| crystal | space group | case | method | remark | result |
|---|---|---|---|---|---|
| the reaction Al(C2H5)Cl* → AlCl* + C2H5* on Al-terminated D023-ZrAl3(110) | - | - | rev-vdW-DF2 | - | breaking Al-C bond distance at the TS 2.47 Å; magnitude of the imaginary frequency at the transition state in the rigid-slab approximation 47 cm⁻¹; q_Bader(ads) at the TS -0.80 e; change in forward activation energy on including zero-point energy -0.02 eV |
| cubic indium phosphide | #216 | sodium replacing indium (Na_In), charge -1, spin 1/2, about C3v symmetry, nucleus: P with 4 In at 2.56 Å, 3.86 Å from the atom with the most spin, mean of 3 alike | r2SCAN on HSE06 geometries | the isotropic part lacks core polarization | A_iso(³¹P) 34.5 MHz; ³¹P anisotropic hyperfine coupling constant b (A∥ = a + 2b) 19.4 MHz |